Simulation summary

r²SCAN run on BaScCuTe3 [P21/m] finished: density = 5.636 g/cm³, mean nearest-neighbour (NN) spacing = 2.884 Å, cell parameter a = 9.140 Å, cell parameter along the b axis = 4.327 Å, lattice constant c = 9.762 Å, ∠(a, c) of the conventional cell = 106.3 deg
r²SCAN run on monoclinic BaCa4O5 [No. 12] finished: density = 4.103 g/cm³, mean nearest-neighbour (NN) spacing = 2.362 Å, cell parameter a = 11.62 Å, cell parameter along the b axis = 3.479 Å, lattice constant c = 8.679 Å, ∠(a, c) of the conventional cell = 119.4 deg
r²SCAN run on orthorhombic MgZn3O4 [No. 25] finished: density = 5.005 g/cm³, mean nearest-neighbour (NN) spacing = 1.967 Å, cell parameter a = 3.228 Å, cell parameter along the b axis = 6.441 Å, lattice constant c = 4.539 Å, mean bond length between the O site and its 4 nearest neighbours = 1.972 Å
r2SCAN+rVV10 run on monoclinic MoPt2S6 [No. 12] finished: density = 6.287 g/cm³, mean nearest-neighbour (NN) spacing = 2.396 Å, cell parameter a = 11.41 Å, cell parameter along the b axis = 3.470 Å, lattice constant c = 9.968 Å, ∠(a, c) of the conventional cell = 114.8 deg
r²SCAN run on tetragonal TiNb3V2Bi2 [No. 107] finished: density = 9.550 g/cm³, mean nearest-neighbour (NN) spacing = 2.792 Å, cell parameter a = 4.960 Å, lattice constant c = 11.96 Å, mean nearest-neighbour (NN) distance of titanium for a coordination number of 14 = 3.084 Å, mean nearest-neighbour (NN) distance of niobium for a coordination number of 14 = 3.087 Å
PBEsol run on HfCuP [P-6m2] finished: density = 10.44 g/cm³, mean nearest-neighbour (NN) spacing = 2.388 Å, cell parameter a = 3.779 Å, lattice constant c = 3.511 Å, mean bond length between the Cu site and its 3 nearest neighbours = 2.182 Å
r2SCAN+D3(BJ) run on rhombohedral TaNTe [No. 166] finished: density = 9.613 g/cm³, mean nearest-neighbour (NN) spacing = 2.359 Å, cell parameter a = 3.532 Å, lattice constant c = 30.94 Å, mean bond length between the Te site and its 3 nearest neighbours = 2.894 Å
r²SCAN run on beta-V2N [P-31m] finished: density = 6.209 g/cm³, mean nearest-neighbour (NN) spacing = 1.982 Å, cell parameter a = 4.874 Å, lattice constant c = 4.519 Å, mean nearest-neighbour (NN) distance of vanadium for a coordination number of 3 = 1.983 Å [observed: density 5.99 g/cm³ (hexagonal, theoretical density), a = 4.91, c = 4.55 Å (β, hexagonal, beta phase, range VN0.37 to VN0.493)]
r²SCAN run on hexagonal Hf4AlC2Se [No. 187] finished: density = 10.80 g/cm³, mean nearest-neighbour (NN) spacing = 2.429 Å, cell parameter a = 3.350 Å, lattice constant c = 13.35 Å, mean bond length between the Al site and its 6 nearest neighbours = 3.004 Å
r²SCAN run on monoclinic SrC2N2Se2 [No. 15] finished: density = 3.382 g/cm³, mean nearest-neighbour (NN) spacing = 1.564 Å, cell parameter a = 10.45 Å, cell parameter along the b axis = 6.789 Å, lattice constant c = 8.241 Å, ∠(a, c) of the conventional cell = 90.05 deg
r²SCAN run on monoclinic K2Al2Se3Te [No. 5] finished: density = 3.358 g/cm³, mean nearest-neighbour (NN) spacing = 2.629 Å, cell parameter a = 11.47 Å, cell parameter along the b axis = 7.260 Å, lattice constant c = 7.439 Å, ∠(a, c) of the conventional cell = 127.6 deg
r²SCAN run on orthorhombic MgScPdZn [No. 44] finished: density = 5.822 g/cm³, mean nearest-neighbour (NN) spacing = 2.816 Å, mean nearest-neighbour (NN) distance of scandium for a coordination number of 8 = 2.816 Å, mean nearest-neighbour (NN) distance of magnesium for a coordination number of 8 = 2.816 Å
r²SCAN run on monoclinic Cd2CuInSe4 [No. 8] finished: density = 5.596 g/cm³, mean nearest-neighbour (NN) spacing = 2.529 Å, cell parameter a = 15.67 Å, cell parameter along the b axis = 4.220 Å, lattice constant c = 7.292 Å, ∠(a, c) of the conventional cell = 117.7 deg
HSE06 run on Mg2Cd3ZnO6 [C2] finished: density = 4.455 g/cm³, mean nearest-neighbour (NN) spacing = 2.024 Å, cell parameter a = 8.267 Å, cell parameter along the b axis = 8.368 Å, lattice constant c = 5.898 Å, ∠(a, c) of the conventional cell = 91.08 deg
r²SCAN run on SrMgSSe [R3m] finished: density = 3.889 g/cm³, mean nearest-neighbour (NN) spacing = 2.801 Å, cell parameter a = 4.065 Å, lattice constant c = 19.96 Å, mean bond length between the Mg site and its 6 nearest neighbours = 2.753 Å
r²SCAN run on cubic LiTiCu4 [No. 216] finished: density = 6.560 g/cm³, mean nearest-neighbour (NN) spacing = 2.534 Å, cell parameter a = 6.789 Å, mean bond length between the Ti site and its 16 nearest neighbours = 2.846 Å